First-principles data

Formula	Space group	Theory	Calculated smallest direct gap [eV]	experiment
diamond cubic Si	-	PBE0@PBE	3.912	smallest direct gap 3.35 eV (diamond, 0 K, at zone centre)
NbRuSb half-Heusler	-	B3LYP	2.661	-
NaNbN₂	No. 166	PBE0@PBE	3.183	-
cubic double perovskite Ba₂MgWO₆	-	DFT (PBEsol)	2.950	-